[LAK on r2SCAN geometries] amorphous InGaZnO4 (cooled at 3 K/ps), O atom (bonded to 1 In and 2 Ga; 2.69 Å from the defect) at an O vacancy holding one H (charge +1; as H on metal; the missing O was bonded to 2 In and 1 Zn; nearest metals Zn at 2.1 Å, In at 2.1 Å, In at 2.1 Å, Ga at 3.0 Å and Zn at 3.5 Å) (remark: such values missed their lab check; a learned potential made the glass): quadrupole coupling C_Q of ¹⁷O = 4.27 MHz